First-principles data

| crystal | system | method | remark | segregation energy from the same defect in bulk NiSi2 (negative if bound) [eV] |
|---|---|---|---|---|
| diffusion of the Ni vacancy along the coincidence interface of Si-terminated NiSi2(111) with N-terminated TiN(111) | matched at 7:12 surface cells, rotated by 10.9°, TiN strained by -2.8% and -2.8% | RPBE | the same calculation in r2SCAN missed its lab check; an idealized interface | -1.47 |
| diffusion of the interstitial O along the coincidence interface of Si-terminated NiSi2(111) with Si-terminated 3C-SiC(111) | periodic interface cell with 9:13 surface cells, 13.9° between the lattices, SiC strain 2.9% × 2.9% | DFT-PBEsol | the same calculation in r2SCAN missed its lab check; an idealized interface | -2.03 |
| diffusion of the pair of substitutional Mo and a vacancy on Si sites along the Σ11 (113)[1-10] symmetric tilt grain boundary in fluorite NiSi2 | - | RPBE | not checked against measurements; not relaxed in its magnetic state | -0.38 |